harmonic transition-state theory on r²SCAN+rVV10//rev-vdW-DF2 predicts that the step with initial state cyclo[CCCHCHCHCH]* and final state CHCHCHCHCC* on Mo (111) (remark: the same calculation in rev-vdW-DF2 missed its lab check on barriers) has a log10(k$_f$/s⁻¹) at 200 °C of 6.9, a log10(k$_f$/s⁻¹) at 300 °C of 7.9, a log10(k$_f$/s⁻¹) at 400 °C of 8.6 and a log10 of the reverse rate constant in s⁻¹ at 300 °C of 4.8. PBEsol ΔSCF on HSE06+D3(BJ) geometries gives an O atom (bonded to 5 Hf at 2.13 to 2.79 Å; 2.3 Å from the defect's centre; 6.1 Å into the amorphous HfO2 from the interface) at an O vacancy (charge +2; 6.1 Å into the amorphous HfO2 from the interface) in a stack of amorphous HfO$_2$ on single-layer MoS$_2$ (remark: atoms' shifts narrowly missed their lab check; one small model of the interface; includes a wider rearrangement of the stack) a ΔE$_B$(O 1s) referenced to the average line position inside the a-HfO$_2$ layer without the defect of 0.41 eV, an initial-state contribution to the O 1s core-level shift relative to the mean line position inside defect-free amorphous HfO$_2$ of 0.58 eV and an O 1s binding energy shift arising from final-state effects, relative to the average line inside the amorphous HfO$_2$ in the absence of the defect of -0.17 eV. RPBE predicts that diffusion of the Ti self-interstitial along the (113) twin boundary in C54 TiSi2 (cell setting with a < b < c) (remark: not checked against measurements) has an E$_{seg}$ relative to the same defect in bulk TiSi$_2$ (negative = bound) of -2.87 eV. PBEsol predicts that Ce-alloyed polar Pca2₁ Hf$_{0.5}$Zr$_{0.5}$O$_2$ with Ce on 12.5% of cation sites (coherently strained (001) film, +2% biaxial, disorder represented by one Hf$_{14}$Zr$_{14}$Ce$_4$O$_{64}$ quasirandom cell, single ferroelectric domain, 1-axis long, 3-axis parallel to the fluorite-referenced polarization) (remark: not checked against measurements) has an elastic constant C$_{44}$ of 75 GPa, an elastic constant C$_{55}$ of 59 GPa and an elastic constant C$_{66}$ of 89 GPa. PBEsol gives the band of the bend of OH bonded to two Al (the higher in wavenumber of 2 such; one mode per cell) at the reacting site before the step O-H* + SiH3(NSi2H6) → O-SiH3* + disilazane on hydroxyl-terminated α-Al$_2$O$_3$(0001) (15.3 μ-OH/nm²) (cell area 1.4 nm²) (remark: not checked against measurements) an out-of-plane IR intensity per cell of 1.3 km/mol. HSE06 ΔSCF on r²SCAN+rVV10 geometries predicts that a C atom (in C2H6N; bonded to 3 H and N; one of 2 alike) of reacted SiH(NMe2)3 (split into C4H13N2Si (on O) and C2H6N (on Si)) on dehydrated amorphous SiO$_2$ with strained, exposed Si sites and 1.4 free OH/nm² (surface concentration Γ = 0.69 nm⁻²) (remark: its lab check passed, but had no case like this; one small patch, and a learned potential made the glass; the surface is metastable, as it has a lower form; other products may be lower) has a C 1s binding energy (referenced to the vacuum level of the adsorbate-free surface, calibrated to one measured line) of 291.59 eV. HSE06 on r²SCAN geometries gives an In atom (bonded to 6 O at 2.12 to 2.24 Å) in amorphous 2:1:1 indium-gallium-zinc oxide (defect-free, melt-quenched sample 1) (remark: such values missed their lab check, which had only other elements; a learned potential made the glass) a quadrupole coupling constant C_Q of ¹¹⁵In of 129 MHz. ωB97M-V//ωB97X-D3(BJ) gives the gas-phase dissociation BCl3(OMe2)⁺ → BCl2(OMe2) + Cl⁺ (remark: not checked against measurements) a ΔE of dissociation at 0 K of 8.21 eV. PBE0-D3(BJ)//ωB97X-D3(BJ) gives the protonolysis reaction TaCl$_5$(g) + HCOOH(g) → Ta(HCOO)Cl$_4$(g) + HCl(g) (remark: the same calculation in ωB97M-V missed its lab check on activation energies) an activation enthalpy ΔH‡ at 298 K for the singlet pathway from isolated reactants of 4.0 kJ mol⁻¹. r²SCAN with a full core hole gives an O atom (neighbours Ga at 1.85 Å (which has 4 O), Ga at 1.87 Å (4 O), Zn at 1.96 Å (4 O)) in low-density a-InGaZnO$_4$ (ρ = 5.53 g/cm³) (non-defective cell, melt-quench realization 4, spectrum broadened by 1 eV, photon energies calibrated using the experimental ZnO peak) (remark: such values missed their lab check; a learned potential made the glass) a X-ray absorption onset E$_{onset}$ at the O K edge (0.25 Mb criterion) of 532.56 eV, an O K-edge XAS centroid (528–548 eV) of 538.84 eV, an O K-edge XANES peak energy (peak 1 of 2) of 535.9 eV and a hν at the 2nd of 2 O K-edge absorption maxima of 541.0 eV. scalar-relativistic MP2 gives a pair of neutral Al and I atoms in vacuum (lowest-lying state found, measured from the free-atom dissociation limit) (remark: not checked against measurements) a two-body interaction energy at 0.7 Å separation of 476.0 eV, a two-body interaction energy at 0.8 Å separation of 293.0 eV, a two-body interaction energy at 0.9 Å separation of 185.2 eV, a two-body interaction energy at 1 Å separation of 121.5 eV, a two-body interaction energy at 1.1 Å separation of 82.32 eV and a two-body interaction energy at 1.2 Å separation of 56.81 eV. transition-state theory on optB88-vdW//r²SCAN+rVV10 predicts that tetrakis(tert-butoxo)hafnium adsorbed on a full inhibitor layer of ethanol (bound by EtOH + OH* → C2H5O* + H2O; 5.9 per nm²) on a-HfO$_2$ with a surface OH coverage of 6.7 per nm² (1.19 nm² supercell) (remark: not checked against measurements; crowded by its periodic images; one patch of a glass that a learned potential made; with estimated vibrations) has an Arrhenius desorption activation energy of the intact molecule at 250 °C of 1.34 eV, a log10 of the rate coefficient for molecular desorption in s⁻¹ at 150 °C of 4.8, a log10 of the rate coefficient for molecular desorption in s⁻¹ at 250 °C of 7.9 and a log10 of the rate coefficient for molecular desorption in s⁻¹ at 350 °C of 10.0. r2SCAN gives wurtzite-type AlN with gallium substituted on 16.7% and lutetium on 16.7% of the cation sites (cell and ions relaxed to zero stress, one Al$_{32}$Ga$_8$Lu$_8$N$_{48}$ SQS cell, single ferroelectric domain) (remark: not checked against measurements) an elastic constant C$_{11}$ of 324 GPa, an elastic constant C$_{12}$ of 138 GPa, an elastic constant C$_{13}$ of 117 GPa, an elastic constant C$_{33}$ of 295 GPa and an elastic constant C$_{44}$ of 97 GPa. B2GP-PLYP-D3(BJ)//ωB97X-D3(BJ) predicts that BiF → Bi + F (gas phase) (remark: not checked against measurements) has an energy required to break the bond at T = 0 K of 3.92 eV. HSE06 predicts that C on Ga's site in zinc-blende GaAs (F-43m) (charge +1) has a C–As distance to the 4 nearest As neighbors of 2.11 angstrom and a C–As stretching force constant for the 4 nearest As neighbors of 4.6 eV/Å². non-spin-polarized r²SCAN+rVV10//rev-vdW-DF2 gives the reaction MoO(OH)Br2* → MoO2Br2* + H* on β-Mo2N(001) (remark: the same calculation in rev-vdW-DF2 missed its lab check; these minima needn't be the lowest) a ΔE‡_fwd relative to the local minimum adjoining the TS on the reactant side of 0.942 eV and a reverse activation energy relative to the adjacent product-side local minimum of 0.732 eV.